Task: estimate the r2SCAN+rVV10 with HSE06 band edges result for Y₂Si₂O₇(110)/Al₆Ge₅(112̄0).
Answer: hole barrier from the film into the substrate -4.69 eV and electron barrier from the substrate into the film 1.12 eV

Task: estimate the r2SCAN+rVV10 with HSE06 band edges result for RuP₂(101)/CsCl(100).
Answer: hole barrier from the film into the substrate 3.30 eV and electron barrier from the substrate into the film -2.25 eV

Q: What does r2SCAN+rVV10 with HSE06 band edges give for SrMg₂As₂(0001)/BaZnOS(001)?
A: The hole barrier from the film into the substrate is 0.220 eV and the electron barrier from the substrate into the film is -1.30 eV.

Task: estimate the r2SCAN+rVV10 with HSE06 band edges result for C2/m Ga2O3(100) on Pbca PdSe2(001).
Answer: hole barrier from the film into the substrate -2.91 eV

Task: estimate the r2SCAN+rVV10 with HSE06 band edges result for PrScO₃(100)/Si(100), lattice match 2 (remark: 4f levels left out).
Answer: hole barrier from the film into the substrate -3.51 eV and electron barrier from the substrate into the film 1.44 eV

Q: What does r2SCAN+rVV10 with HSE06 band edges give for SnF₄(001)/PbS(110), lattice match 2?
A: The hole barrier from the film into the substrate is -5.44 eV and the electron barrier from the substrate into the film is -0.342 eV.

Task: estimate the r2SCAN+rVV10 with HSE06 band edges result for AlN(101̄0)/MgO(100).
Answer: hole barrier from the film into the substrate 1.26 eV and electron barrier from the substrate into the film 0.210 eV
When the interface of AlN with MgO is measured, the valence band offset is 0.2 eV (AlN's edge is the higher, film, XPS) and the conduction band offset is 1.5 eV (MgO's edge is the higher, film, XPS).

Q: What does r2SCAN+rVV10 with HSE06 band edges give for SrV₂O₆(100)/GaS(0001)?
A: The hole barrier from the film into the substrate is -3.50 eV and the electron barrier from the substrate into the film is -1.57 eV.

Task: estimate the r2SCAN+rVV10 with HSE06 band edges result for PtO₂(010)/monoclinic Ga₂O₃(100).
Answer: hole barrier from the film into the substrate 1.36 eV and electron barrier from the substrate into the film -0.694 eV

Task: estimate the r2SCAN+rVV10 with HSE06 band edges result for ZnSe(111)A/Pr₂O₂Se(0001) (remark: 4f levels left out).
Answer: hole barrier from the film into the substrate 0.362 eV and electron barrier from the substrate into the film -0.299 eV

Task: estimate the r2SCAN+rVV10 with HSE06 band edges result for ThO₂(110)/LiC(011).
Answer: hole barrier from the film into the substrate -0.164 eV and electron barrier from the substrate into the film 1.22 eV

Q: What does r2SCAN+rVV10 with HSE06 band edges give for hexagonal BN(0001)/CaGa₄O₇(201̄)?
A: The hole barrier from the film into the substrate is 0.163 eV and the electron barrier from the substrate into the film is 1.20 eV.

Task: estimate the r2SCAN+rVV10 with HSE06 band edges result for Ba₃As₁₄(010)/BaSnO₃(110).
Answer: hole barrier from the film into the substrate 2.59 eV and electron barrier from the substrate into the film 1.76 eV

Q: What does r2SCAN+rVV10 with HSE06 band edges give for SrAgP(101̄0)/Si(100)?
A: The hole barrier from the film into the substrate is 0.340 eV and the electron barrier from the substrate into the film is 0.167 eV.

Q: What does r2SCAN+rVV10 with HSE06 band edges give for MgBr₂(0001)/CdBr₂(0001) [4H polytype]?
A: The hole barrier from the film into the substrate is -0.170 eV and the electron barrier from the substrate into the film is 1.40 eV.

Task: estimate the r2SCAN+rVV10 with HSE06 band edges result for P42/mnm MgF2(100) on P-4m2 CdZnTe2(112) [zincblende (110)], fit 3.
Answer: hole barrier from the film into the substrate -5.67 eV and electron barrier from the substrate into the film 2.44 eV